{"compound": "GaEr₂Te", "space_group": "C2/m", "system": "temperature: 300", "method": "Boltzmann equation in r2SCAN", "remark": "without scattering by electrons; metallic, and in good metals electrons carry most of the heat; the lattice part leaves out scattering by electrons, so may be too high", "r2SCAN direction-averaged lattice thermal conductivity κL at 300 K [W/m-K]": 1.4, "κ_lat along the lowest-conductivity axis (T = 300 K, BTE, r²SCAN) [W/m-K]": 1.04, "ratio of largest to smallest principal lattice thermal conductivity at 300 K from the phonon Boltzmann equation at the r²SCAN level": 1.68}